monoclinic ZrO2 in P21/c, Cl on O's site next to F on O's site, charge +1, spin 1/2, on the O site with 3 Zr at a mean 2.09 Å and the O site with 3 Zr at a mean 2.09 Å, about C1 symmetry, nucleus: F with 3 Zr at 2.17 to 2.30 Å, part of the defect, 2.3 Å from the atom with the most spin
functional: PBEsol on HSE06 geometries
remark: in a test radical the isotropic part was over 25% off the all-electron value
isotropic ¹⁹F hyperfine coupling constant: 5.60 MHz
¹⁹F axial hyperfine parameter (A∥ − a_iso)/2: 12.2 MHz

C-type Y2O3, (F_{O} + Va_{O}) complex, charge 0, spin 1/2, about C1 symmetry, nucleus: F with 4 Y at 2.33 to 2.58 Å, part of the defect, 2.58 Å from the atom with the most spin
functional: HSE06
remark: in a test radical the isotropic part was over 25% off the all-electron value
isotropic ¹⁹F hyperfine coupling constant: 72.3 MHz
¹⁹F axial hyperfine parameter (A∥ − a_iso)/2: 10.1 MHz

bixbyite In2O3 in Ia-3, (F_{O} + Zn_{In}) complex, charge +1, spin 1/2, on the In site with 6 O at a mean 2.19 Å, about C1 symmetry, nucleus: F with 3 In at 2.18 to 2.35 Å, part of the defect, 3.65 Å from the atom with the most spin
functional: DD-PBE0 on HSE06 geometries
isotropic ¹⁹F hyperfine coupling constant: -5.87 MHz
¹⁹F axial hyperfine parameter (A∥ − a_iso)/2: -0.34 MHz
Voronoi atomic spin population ρ: -0.002 electrons